{"formula": "ordered In0.8Ga0.2N", "sg": "Imm2", "case": "(100)-oriented surface, 5.2 Å slab", "xc": "r2SCAN+SOC", "γ_surf [J m-2]": 1.6}
{"formula": "Ga3 Ir2 Mg3 Rh1", "sg": "P-62m", "case": "(10-10)-oriented surface, 18.8 Å slab", "xc": "PET-OMAD-S (machine-learned potential)", "γ_surf [J m-2]": 1.6}
{"formula": "CsYbI3", "sg": "Pnma", "case": "(001) surface, 4.2 Å film", "xc": "PBEsol", "γ_surf [J m-2]": 0.2}
{"formula": "Co1 Fe7", "sg": "I4/mmm", "case": "(100)-oriented surface, 5.9 Å slab", "xc": "PBEsol", "γ_surf [J m-2]": 2.9}
{"formula": "BiSO3F", "sg": "P21/m", "case": "(010) surface, 7.1 Å film", "xc": "r2SCAN", "γ_surf [J m-2]": 0.2}
{"formula": "TaPt", "sg": "Cmcm", "case": "(010) surface, 10.4 Å film", "xc": "PET-MAD-S 1.6 (machine-learned potential)", "γ_surf [J m-2]": 2.6}
{"formula": "KIrS2", "sg": "R-3m", "case": "(11-20) surface, 7.4 Å film", "xc": "r2SCAN+D3(BJ)", "γ_surf [J m-2]": 1.1}
{"formula": "Cu1 K2 Nb1 Se4", "sg": "Fddd", "case": "(100)-oriented surface, 5.7 Å slab", "xc": "HSE06", "remark": "doubtful: it includes the strain energy of another functional's geometry", "γ_surf [J m-2]": 0.8}
{"formula": "C1 N2 Nb1 Ti2", "sg": "I4mm", "case": "(100)-oriented surface, 4.6 Å slab", "xc": "PBEsol", "γ_surf [J m-2]": 3.2}
{"formula": "Hg2 Mg1 S1 Se2", "sg": "Cmc21", "case": "(110)-oriented surface, 12.6 Å slab", "xc": "HSE06", "γ_surf [J m-2]": 0.3}
{"formula": "B2 W1", "sg": "R-3m", "case": "(11-20)-oriented surface, 11.7 Å slab", "xc": "PET-OMat-S (machine-learned potential)", "γ_surf [J m-2]": 3.4}
{"formula": "Ca1 Ni3 Sr1", "sg": "P3m1", "case": "(11-20)-oriented surface, 4.0 Å slab", "xc": "PBEsol", "γ_surf [J m-2]": 1.1}